First-principles data

Ru(tmm)(CO)2 adsorbed on Ru(10-15) (tmm: trimethylenemethane) was studied in rev-vdW-DF2, where its nearest-neighbor distance from adsorbate Ru to surface Ru equals 2.57 angstrom, its shortest C–Ru bond length between adsorbate and surface equals 2.08 angstrom, its shortest O–Ru bond length between adsorbate and surface equals 2.34 angstrom, its max. C-C bond length (adsorbate) equals 1.46 angstrom, its maximum Ru–C bond distance in the adsorbate equals 2.29 angstrom and its maximum C–O bond distance in the adsorbate equals 1.23 angstrom.